rhombohedral Pb7Si3 (lead silicide) (R3m, no. 160) was studied in r2SCAN, where its electronic density of states near the Fermi level (within about 0.2 eV) equals 0.406 states/eV per atom.
hexagonal Ti4GaAlC2 (titanium gallium aluminum carbide) (P-6m2, no. 187) was studied in revPBE, where its electronic density of states near the Fermi level (within about 0.2 eV) equals 0.339 states/eV per atom.